crystal, symmetry, system, functional, remark, ΔE_sub [eV]
α-B, -, "Ge on a lattice site (6-fold site), 1/48 substitution", HSE06, -, 4.9
tetragonal Ti₄CoSn, "P4/mcc, #124", "Cd on the Sn site, 1/4 substitution", PBEsol, -, 0.9
ScHfRuCo, F-43m, "Rh substituting for Co, 1 in 8", r2SCAN+rVV10, "doubtful: the cells may be in different spin or electronic states, so their differences needn't come from the stated change", -2.3
YZnIn2, P4/mmm, "La substituting for Y, 1 in 8", r2SCAN+SOC, -, 0.2
Ta5Mo4, P-3m1, "Nb substituting for Ta (site 3 of 3), 1 in 20", PBEsol, -, 0.0
trigonal SrBeSbH, "P3m1, #156", "Bi on the Sb site, 1/9 substitution", SCAN, doubtful: it includes the strain energy of another functional's geometry, 0.5
tetragonal ordered Mg₇In₀.₅Ga₀.₅, "P4/mmm, #123", "Pb on the Ga site, 1/4 substitution", PBEsol, -, 0.0
Mg6YAg4, P-6m2, "In substituting for Mg (13-fold site), 1 in 18", LDA, doubtful: it includes the strain energy of another functional's geometry, 0.0
cubic V₆RhSi, "Pm3̄, #200", "Ga on the Si site, 1/4 substitution", r2SCAN+SOC, -, 0.8
3R-CuAlO₂, -, "Be on the Al site, 1/7 substitution", OFR2, doubtful: it includes the strain energy of another functional's geometry, 2.7
orthorhombic La₂Pd₃AuP₄, "C222, #21", "Te on the P site (site 2 of 3), 1/12 substitution", PET-OMat-S (machine-learned potential), -, 1.2
orthorhombic Sr₂Au₅Al₅, "Pmmm, #47", "Hg on the Al site (next to 3 Al and 5 Au), 1/10 substitution", HSE06, -, 0.6
NbO-type WN, -, "C on the N site, 1/12 substitution", rMS-RPBEl, doubtful: it includes the strain energy of another functional's geometry, 1.8
orthorhombic Bi₂WO₆, "Aea2, #41", "Ti on the W site, 1/4 substitution", HSE06, doubtful: two programs disagree under PBEsol, 1.1
Ba2Au5Ag5, Pmmm, "Cs substituting for Ba (next to 12 Ag and 6 Au), 1 in 4", LDA, doubtful: it includes the strain energy of another functional's geometry, 1.8
ZrRuSb, F-43m, "Ge substituting for Sb, 1 in 8", r2SCAN, -, 1.0
Y2Pd4ZnSi3, P-4m2, "Au substituting for Zn, 1 in 4", r2SCAN-L, doubtful: it includes the strain energy of another functional's geometry, 0.8
CuPd6AuSn4, P-3m1, "Mg substituting for Au, 1 in 4", r2SCAN, doubtful, -1.1
tetragonal NbPd₉Ag₂, "P4/mmm, #123", "Au on the Pd site (site 1 of 4), 1/18 substitution", optB86b-vdW, doubtful: it includes the strain energy of another functional's geometry, 0.4
tetragonal Sc₄Co₃Zn, "P4/mmm, #123", "Cu on the Zn site, 1/4 substitution", r2SCAN+rVV10, doubtful: it includes the strain energy of another functional's geometry, 0.3
tetragonal LiCuAl₂Se₄, "I4̄2m, #121", "Ga on the Al site, 1/8 substitution", MACE-MPA-0+D3(BJ) (machine-learned potential), -, 0.6
Mg8PdAu2, Immm, "Li substituting for Mg (next to 2 Au, 8 Mg and 2 Pd), 1 in 32", r2SCAN, -, -0.1
rhombohedral MgCdHg₂Te₄, "R3m, #160", "Zn on the Cd site, 1/4 substitution", r2SCAN, -, 0.1
L12 Ni₃Si, -, "Li on the Ni site, 1/24 substitution", r2SCAN+rVV10, -, 0.4